r²SCAN + T-matrix and Boltzmann transport predicts that Y_Ga in monoclinic Ga2O3 (octahedral Ga site, neutral, 1e20 defects/cm³) (remark: this method missed its lab check; the longest shear waves are probably too slow) has a mean phonon-defect scattering rate at 1 THz (force-constant perturbation only) of 0.31 ns⁻¹. HSE06 (partly with r²SCAN force constants) + T-matrix and Boltzmann transport gives In_Si in beta-SiC (charge -1, no free-carrier scattering, 1e20 defects/cm³) (remark: the same calculation in r2SCAN missed its lab check on dopants that give free carriers; the defect's scattering is probably a little low; from a small supercell, whose images affect the defect strongly) a mean phonon-defect scattering rate at 2 THz (force-constant perturbation only) of 0.028 ns⁻¹, a mean phonon-defect scattering rate at 3 THz (force-constant perturbation only) of 0.16 ns⁻¹, a mean phonon-defect scattering rate at 4 THz (force-constant perturbation only) of 0.70 ns⁻¹, a mean phonon-defect scattering rate at 6 THz (force-constant perturbation only) of 11 ns⁻¹, a mean phonon-defect scattering rate at 8 THz (force-constant perturbation only) of 87 ns⁻¹ and a mean phonon-defect scattering rate at 12 THz (force-constant perturbation only) of 38 ns⁻¹.